Mn1 O6 Pa1 Ra2 (space group I4/mmm, tetragonal) by r²SCAN+U → Mn-site μ_spin magnitude (incl. SOC) 3.38 μ_B
Tl2ReI2Cl4 (space group C2/m) by r²SCAN+rVV10 → Re-site μ_spin magnitude (incl. SOC) 1.73 μ_B